Computed values

Crystal, Space group, Case, Functional, Remark, Result
3C-silicon carbide, #216, In_Si defect, DFT (r2SCAN), -, number of unpaired electrons in the 0 charge state 1; number of unpaired electrons in the -1 charge state 0.0
bare Mo(110) versus amorphous SiO2 with 4.1 F per nm², -, "initial uptake of Mo(CO)6 with no inhibitor, p_precursor = 10 Pa", transition-state theory on r2SCAN+rVV10 (no better than guessing on published processes), "this method missed its lab check on sticking probabilities; first steps on ideal surfaces, not a film's selectivity; one patch of a glass that a learned potential made; the slab has a lower form; this approach missed its lab check on selectivity; uptake on Mo(110) may be too high; uptake on fluorinated SiO2 may be too low", log10 of the uptake rate on Mo(110) over that on fluorinated SiO2 (150 °C) 15.3; log10 of the uptake rate on Mo(110) over that on fluorinated SiO2 (250 °C) 12.9; log10 of the uptake rate on Mo(110) over that on fluorinated SiO2 (350 °C) 11.3
the gas-phase dissociative electron attachment e⁻ + BCl2(NEtMe) → BCl(NEtMe)⁻ + Cl, -, -, r2SCAN-D4//ωB97X-D3(BJ), not checked against measurements, 0 K thermochemical threshold energy 4.66 eV
aqueous [Ru(C2H2N3)(H2O)5]⁺, -, "octahedral, singlet, ligand bound by 1 ring N; ligand, in any protonation state: 1,2,4-triazole", B3LYP-D4/C-PCM with no outer waters, -, r(Ru–N_ring) 2.025 Å; d_min(Ru–OH2) 2.139 Å; longest Ru–OH2 bond length 2.198 Å
gaseous GaHCl, -, name: chlorohydridogallium, binary-encounter-Bethe (BEB) theory on Hartree-Fock orbitals with an ωB97M-V threshold, not checked against measurements, total electron ionization cross section at 10 eV 0.165 Å²; total electron ionization cross section at 12 eV 0.400 Å²; total electron ionization cross section at 15 eV 1.37 Å²; total electron ionization cross section at 20 eV 3.09 Å²; total electron ionization cross section at 30 eV 5.13 Å²; total electron ionization cross section at 50 eV 6.60 Å²
Al (aluminum), #225, "substrate-free layer, 0.92 nm thick, parallel to the (111) plane, 4 monolayers", DFT (r2SCAN), not checked against measurements, "energy per atom relative to the bulk crystal at 0 K 0.208 eV/atom; energy relative to bulk, normalised to the nominal surface area (T = 0 K) 0.97 J m⁻²"
filled β-Mn-type Mo3Pt2N, -, geometry optimized at the r²SCAN level, r2SCAN + Boltzmann transport with a constant relaxation time, this method missed its lab check on Hall coefficients for a constant mean free path, ordinary Hall coefficient R0 in the weak-field limit at 295 K (negative for electron-like carriers) -10.2 ×10⁻¹⁰ m³/C
polar orthorhombic (Pca21) HfO2 with Ce on 6.25% of the cation sites, -, "(111) film at -2% biaxial strain, one quasi-random Hf30Ce2O64 cell, single domain, axis 1 the long one and 3 along the polarization as counted from fluorite", DFT-PBEsol, not checked against measurements, piezoelectric stress constant e33 -1.71 C/m²; piezoelectric stress constant e31 -1.17 C/m²; piezoelectric stress constant e32 -1.46 C/m²; piezoelectric stress constant e15 -0.09 C/m²; piezoelectric stress constant e24 0.75 C/m²
HfSiO4 (hafnium silicate), #141, "F_O defect, most stable configuration of each charge state", hybrid DFT (HSE06), a doubtful state; not checked against measurements, "V_rel (q = -1, EF = VBM) 5.0 Å3; charge-state -1 relaxation volume, Fermi level pinned to the conduction band edge 1.1 Å3; formation energy shift per percent of tensile biaxial (001) strain, q = -1, at EF = EV -2 meV/%; strain derivative of the defect formation energy for uniaxial stress along [100] (tensile strain positive), charge state -1, EF at the VBM, minimum over defect orientations -19 meV/%; maximum strain derivative of the defect formation energy over orientations, uniaxial tension along [100], charge state -1, Fermi level at the VBM 17 meV/%"
transfer of one Cl atom from adsorbed Al(N(CH3)2)Cl2 to the Al-terminated γ-TiAl(110) surface to leave adsorbed Al(N(CH3)2)Cl, -, -, optB88-vdW//rev-vdW-DF2, the same calculation in rev-vdW-DF2 missed its lab check, "ETS − EIS, with the adsorbed reactant as initial state 0.26 eV; ETS relative to the gas-phase reactant -2.20 eV"
"Ti–O bond scission in TiF3-OTi(OH)3, a molecular model of TiO2, via acidic hydrolysis with H3O⁺ in water", -, "microsolvated by 3 additional H2O, c(etchant) = 1 mol/L, bond hydrolysis", LC-ωPBE-D3(BJ)/SMD//B3LYP-D4, "this method missed its lab check; probably too high, as the hydronium must stay beside the bond; includes the metal's uptake of water; the metal may hold too few waters; forms with a further bridge, which can be much lower, were left out", free energy of the pre-reaction complex with respect to the isolated reactants at 25 °C -4.9 kJ/mol; free energy barrier to Ti–O bond breaking measured from the isolated reactants at 25 °C 46.2 kJ/mol; Gibbs free energy of the product complex relative to the separated reactants at 25 °C 39.0 kJ/mol
wurtzite gallium nitride, -, "Au_Ga defect, spin-polarized, total moment 2 μB at charge state 0 and 1 μB at charge state -1", HSE06 + one-dimensional multiphonon theory, "from an extrapolated curve; other routes probably dominate; such values missed their lab check badly, and real capture can be far faster", "direct MPE hole capture cross section at 150 K (initial charge -1) 6.7e-20 cm²; direct MPE hole capture cross section at 450 K (initial charge -1) 6.1e-19 cm²; nonradiative hole capture coefficient at room temperature, direct multiphonon emission, for a centre initially in charge state -1 1.7e-12 cm³/s; activation energy of the hole capture cross section near 300 K for charge state -1 0.06 eV"